formula	symmetry	theory	max. Γ phonon freq. (computed cell) [1/cm]
SrGaGeH	#156	PBEsol	1148